Ca₃Au₂In (P4/mmm, tetragonal) was studied in r²SCAN, where its computed band gap equals 0.00 eV.
Mg₂In₃VS₈ (R3̄m, rhombohedral) was studied in HSE06, where its computed band gap equals 2.06 eV.
MgHf₂ (I4/mmm, tetragonal) was studied in r²SCAN, where its computed band gap equals 0.00 eV.
Ca₄ZrTi₃Ge₄O₂₀ (P1̄, triclinic) was studied in HSE06, where its computed band gap equals 4.64 eV.
Within HSE06, cattierite (CoS₂) is found to have a computed band gap of 0.00 eV. Experimentally, it has a band gap of 0 eV (a metal, no gap).
Y₂Te (C2/m, monoclinic) was studied in HSE06, where its computed band gap equals 0.00 eV.
Tl₂O₂BrCl (Pmm2, orthorhombic) was studied in HSE06, where its computed band gap equals 1.68 eV.
Cs₃K(NO₃)₂ (P3̄m1, trigonal) was studied in HSE06, where its computed band gap equals 2.99 eV.
Fr₃Hg₂F₇ (I4/mmm, tetragonal) was studied in HSE06, where its computed band gap equals 3.00 eV.
AgCuF6 (P312) was studied in HSE06, where its computed band gap equals 2.26 eV.
Within HSE06, LaBiO₂Se (P2₁/m, monoclinic) is found to have a computed band gap of 3.09 eV.
Cu₂PuCl₈ (P1̄, triclinic) was studied in r²SCAN+U+rVV10, where its computed band gap equals 0.90 eV.
LiPa₂Br₁₁ (Ibam, orthorhombic) was studied in r²SCAN+rVV10, where its computed band gap equals 1.99 eV.
Within HSE06, AgSnIrS₃ (Cmcm, orthorhombic) is found to have a computed band gap of 0.41 eV.
BiIn₂Te₄ (P4/nnc, tetragonal) was studied in HSE06, where its computed band gap equals 1.54 eV.
ScCrO₃ (P2₁3, cubic) was studied in HSE06, where its computed band gap equals 4.48 eV.
SbAs₃Te₆ (P2₁/m, monoclinic) was studied in HSE06, where its computed band gap equals 0.67 eV.
Within r²SCAN+rVV10, Na₂PuTe₃ (C2/m, monoclinic) is found to have a computed band gap of 0.29 eV.
Within HSE06, CaYb2SbBr3 (P4/mmm) is found to have a computed band gap of 1.60 eV.
LiCl₃ (P2₁/m, monoclinic) was studied in r²SCAN+rVV10, where its computed band gap equals 2.33 eV.
PaPuMoO₆ (P3̄1c, trigonal) was studied in HSE06, where its computed band gap equals 0.92 eV.
Zr₃Ni₄Bi₂Sb₂ (I4̄2m, tetragonal) was studied in HSE06, where its computed band gap equals 0.84 eV.
Within HSE06, CaHg4F12 (I4/mmm) is found to have a computed band gap of 0.00 eV.
Within HSE06, Li₂CuRhO₄ (P2/m, monoclinic) is found to have a computed band gap of 0.30 eV.